{"compound": "Zn4Se3S", "space_group": "P-43m", "method": "r2SCAN", "calculated minimum direct energy gap [eV]": 2.01}
{"compound": "Ba3Y2Cu2PtO10", "space_group": "C2/m", "system": "(001) surface plane, outermost layer a half-occupied layer of O, subsurface Cu and, on the other side, outermost layer a half-occupied layer of O, subsurface O", "method": "r2SCAN", "average surface energy of the two slab faces [J m-2]": 1.09, "occupied surface-state energy relative to the VBM [eV]": 0.46, "E_CBM − ESS (lowest unoccupied surface state) [eV]": 0.55, "average tensile surface stress (τ11 + τ22)/2 [N/m]": 0.1}
{"compound": "NiAs-type nickel bismuthide", "space_group": "P6_3/mmc", "system": "(0001) surface plane, outermost layer a half-occupied layer of Ni, subsurface Bi", "method": "r2SCAN", "direction-averaged surface stress (tensile positive) [N/m]": 1.7}
{"compound": "niobium arsenide", "space_group": "I4_1md", "system": "zinc dissolved at low concentration", "method": "r2SCAN", "remark": "it replaces As; with a chemical potential of -1.25 eV for the replaced atom", "heat of solution with respect to the pure elemental solute [eV]": 1.91}
{"compound": "YCuSnS3", "space_group": "Pnma", "method": "r2SCAN", "ΔHf [eV/atom]": -1.2}
{"compound": "La3AgSiSe7", "space_group": "P6_3", "system": "La-on-Ag antisite defect, at the defect's most favorable μ limit", "method": "r2SCAN with HSE06 band edges", "remark": "further charges may be stable", "defect formation energy with EF halfway between the VBM and CBM [eV]": 1.83}
{"compound": "orthorhombic-I ZrO2", "space_group": "Pbca", "system": "Zr vacancy", "method": "r2SCAN with HSE06 band edges", "remark": "further charges may be stable", "PL FWHM (300 K, electron capture, initial charge -1) [eV]": 0.81}
{"compound": "4H-silicon carbide", "system": "C-site Co, Wyckoff position 2a (0, 0, 0.19)", "method": "DD-RSH-CAM", "remark": "further charges may be stable", "E_CBM - E(−1/0) [eV]": 0.48}
{"compound": "luzonite-type In3GaAs4", "space_group": "P-43m", "system": "As vacancy", "method": "r2SCAN+rVV10 with HSE06 band edges", "E(0/+1) - E_VBM [eV]": 0.58, "E_CBM - E(0/+1) [eV]": 0.00}
{"compound": "β-gallium oxide", "space_group": "C2/m", "system": "complex of Ga-site Ge and Ga-site Hf", "method": "PBE0", "E_bind for Ge_Ga^+1 + Hf_Ga^+1 → (Ge_Ga-Hf_Ga)^+2 (positive if bound) [eV]": -0.32}
{"compound": "Sc6IrTe2 (scandium iridium telluride)", "space_group": "P-62m", "method": "r2SCAN", "shortest Sc–Ir distance [angstrom]": 2.67, "shortest Sc–Te distance [angstrom]": 3.01}
{"compound": "Ag2ZnSnTe3S", "space_group": "Cm", "system": "(010) surface, ending in half a plane of Ag over ZnSnTeS", "method": "r2SCAN+rVV10", "vacuum work function [eV]": 5.1}
{"compound": "spinel ZnIn2O4", "space_group": "Fd-3m", "system": "(111) surface, ending in half a plane of In over Zn, from the bulk band edges", "method": "HSE06", "electron affinity (EA) [eV]": 3.0}
{"compound": "Zn3Sb4O6F6", "space_group": "I-43m", "system": "(110) surface plane, outermost layer F (out of O2F2), subsurface Zn2F2, from the bulk band edges", "method": "HSE06", "electron affinity (EA) [eV]": 3.8}
{"compound": "Y3SnC", "space_group": "Pm-3m", "system": "(111) surface, ending in half a plane of C over Y3Sn", "method": "r2SCAN", "direction-averaged surface stress (tensile positive) [N/m]": 0.7}
{"compound": "Au3NbTe4 (gold niobium telluride)", "space_group": "P-43m", "system": "Te vacancy, at the defect's most favorable μ limit", "method": "r2SCAN+rVV10 with HSE06 band edges", "defect formation energy at the valence band maximum (q = +2) [eV]": 2.94, "defect formation energy at the valence band maximum (q = +1) [eV]": 2.52, "defect formation energy at the valence band maximum (q = 0) [eV]": 2.15, "defect formation energy at the valence band maximum (q = -1) [eV]": 3.07, "defect formation energy at the valence band maximum (q = -2) [eV]": 4.31, "defect formation energy at the valence band maximum (q = -3) [eV]": 6.24}
{"compound": "iridium trioxide", "space_group": "P6_322", "system": "(10-10) surface plane, outermost layer a half-occupied layer of O, subsurface IrO2", "method": "r2SCAN", "surface energy per unit area [J m-2]": 1.1}
{"compound": "Ti2MnCoRh2Ga2", "space_group": "P-4m2", "system": "(101) surface plane, outermost layer a half-occupied layer of MnCo, subsurface 2 Ti", "method": "r2SCAN", "vacuum work function [eV]": 3.9}
{"compound": "gallium phosphide", "system": "Hf diffusing interstitially, charge state +4", "method": "r2SCAN", "migration energy for three-dimensional diffusion [eV]": 2.31}
{"compound": "calcium pyroantimonate", "space_group": "Imma", "system": "Sb interstitial, at the defect's most favorable μ limit", "method": "r2SCAN with HSE06 band edges", "remark": "further charges may be stable", "defect formation energy at the valence band maximum (q = +5) [eV]": -5.08, "defect formation energy at the valence band maximum (q = +4) [eV]": -3.72, "defect formation energy at the valence band maximum (q = +3) [eV]": -2.85, "defect formation energy at the valence band maximum (q = +2) [eV]": -0.07, "defect formation energy at the valence band maximum (q = +1) [eV]": 3.32, "defect formation energy at the valence band maximum (q = 0) [eV]": 7.09}
{"compound": "Ba2ZnF6 (barium zinc fluoride)", "space_group": "I4/mmm", "system": "Ba vacancy, at the defect's most favorable μ limit", "method": "r2SCAN with HSE06 band edges", "remark": "further charges may be stable", "defect formation energy at the valence band maximum (q = -1) [eV]": 3.33, "defect formation energy at the valence band maximum (q = -2) [eV]": 5.25}
{"compound": "Bi3InO6 (bismuth indium oxide)", "space_group": "R-3", "system": "O-site N, crystallographic site 18f, atomic coordinates (0.06, 0.2, 0.39)", "method": "r2SCAN with HSE06 band edges", "remark": "further charges may be stable", "number of unpaired spins in charge state +3": 2, "number of unpaired spins in charge state +1": 0.00, "number of unpaired spins in charge state -1": 0.00}
{"compound": "lithium tantalate", "space_group": "R3c", "system": "Ni diffusing interstitially, rhombohedral, charge state 0", "method": "HSE06", "(0 0 1) in-plane migration barrier [eV]": 0.74}
{"compound": "BaNb2O4 (barium niobium oxide)", "space_group": "Pbcm", "system": "O-site Cl, 4d position, fractional coordinates 0.48, 0.65, 0.25", "method": "HSE06", "E(0/+1) - E_VBM [eV]": 0.58, "E_CBM - E(0/+1) [eV]": 0.88, "E(−1/0) - E_VBM [eV]": 0.66, "E_CBM - E(−1/0) [eV]": 0.80}